1. In4Ga2P3As3 in P3m1, trigonal: PET-OMat-S (machine-learned potential) Hill-averaged shear modulus G_H 30.77 GPa, VRH Young's modulus 78.05 GPa, c11 100.7 GPa, c12 35.95 GPa, c13 28.96 GPa, c33 116.3 GPa
2. KSbTe2 in R3m: PET-OMat-S (machine-learned potential) Hill-averaged shear modulus G_H 12.22 GPa, VRH Young's modulus 31.53 GPa, c11 42.35 GPa, c12 17.04 GPa, c13 17.08 GPa, c33 38.81 GPa
3. Rh2Ir in Immm, orthorhombic: PET-OMAD-S (machine-learned potential) Hill-averaged shear modulus G_H 204.8 GPa, VRH Young's modulus 503.3 GPa, ν_H 0.229, polycrystalline longitudinal sound velocity 6.011 km s⁻¹, polycrystalline transverse sound velocity 3.564 km s⁻¹, Debye temperature from elastic constants 491.5 K
4. HfWPt4 in Pmmm, orthorhombic: PET-OMat-S (machine-learned potential) Hill-averaged shear modulus G_H 107.3 GPa, VRH Young's modulus 280.0 GPa, ν_H 0.304, polycrystalline longitudinal sound velocity 4.423 km s⁻¹, polycrystalline transverse sound velocity 2.345 km s⁻¹, Debye temperature from elastic constants 308.4 K
5. BaMg4Ga2Sn in P4/mmm, tetragonal: PET-OMAD-S (machine-learned potential) Hill-averaged shear modulus G_H 26.16 GPa, VRH Young's modulus 64.20 GPa, c11 70.45 GPa, c12 21.26 GPa, c13 25.62 GPa, c33 66.95 GPa
6. Rb2TiCl2Br4 in C2/m, monoclinic: PET-MAD-S 1.6+D3(BJ) (machine-learned potential) Hill-averaged shear modulus G_H 7.77 GPa, VRH Young's modulus 20.34 GPa, ν_H 0.308, polycrystalline longitudinal sound velocity 2.722 km s⁻¹, polycrystalline transverse sound velocity 1.432 km s⁻¹, Debye temperature from elastic constants 154.0 K
7. Cs4TlCl5 in I4, tetragonal: DFT-PBEsol Hill-averaged shear modulus G_H 6.48 GPa, VRH Young's modulus 16.95 GPa, c11 31.26 GPa, c12 9.22 GPa, c13 5.40 GPa
8. Ag2MgSnCl6 in R3, rhombohedral: PET-MAD-S 1.6 (machine-learned potential) Hill-averaged shear modulus G_H 8.94 GPa, VRH Young's modulus 24.92 GPa, c11 55.41 GPa, c12 35.29 GPa, c13 32.98 GPa, c33 43.00 GPa
9. Rb2BaThS4 in P2/m, monoclinic: DFT-PBEsol Hill-averaged shear modulus G_H 20.05 GPa, VRH Young's modulus 50.78 GPa, ν_H 0.266, polycrystalline longitudinal sound velocity 3.759 km s⁻¹, polycrystalline transverse sound velocity 2.121 km s⁻¹
10. In2Ga3P2As3 in R3m, rhombohedral: PET-OMAD-S (machine-learned potential) Hill-averaged shear modulus G_H 32.58 GPa, VRH Young's modulus 83.54 GPa, c11 112.3 GPa, c12 41.49 GPa, c13 34.96 GPa, c33 128.3 GPa
11. YAlF6 in Fm-3m, cubic: DFT-PBEsol Hill-averaged shear modulus G_H 43.05 GPa, VRH Young's modulus 112.7 GPa, c11 249.1 GPa, c12 22.43 GPa, c44 19.46 GPa
12. BaFeSeO6 in P312: SevenNet-l3i5 (machine-learned potential) Hill-averaged shear modulus G_H 33.41 GPa, VRH Young's modulus 88.62 GPa, c11 157.2 GPa, c12 81.66 GPa, c13 50.87 GPa, c33 108.3 GPa